Calculations on CH₃NH* decomposition to CH₃* + NH* on an Al-terminated γ-TiAl(110) slab with optB88-vdW//rev-vdW-DF2 (remark: not checked against measurements) yield a reaction energy for separately adsorbed reactants and products of -0.50 eV.
With r2SCAN+rVV10//rev-vdW-DF2, we obtain for the reaction cod* + O* → cyclo[CCH2CH2CHCHCH2CH2CH]* + OH* on Rh(211) (cod: 1,5-cyclooctadiene) (remark: not checked against measurements; the slab's lower magnetic state isn't used) a reaction energy for separately adsorbed reactants and products of -0.44 eV.
Calculations on the reaction iPrOH → OiPr* + H* (by O-H scission, opening one of the surface's Si-O bonds; iPrOH = isopropanol) on methylated a-SiO₂ representing SiOCH, with surface densities of 2.8 nm⁻² for Si-CH₃ and 1.4 nm⁻² for OH (1.45 nm² of surface per supercell) with r2SCAN+rVV10 (remark: not checked against measurements; one patch of a glass that a learned potential made; the slab may have a lower form) yield an energy change of reaction from isolated reactants to adsorbed products of -0.15 eV.
With optB88-vdW//rev-vdW-DF2, we obtain for CHCCCH* dissociation to CHCCC* + H* at the (110) surface of molybdenum (remark: not checked against measurements) a reaction energy for separately adsorbed reactants and products of -0.17 eV.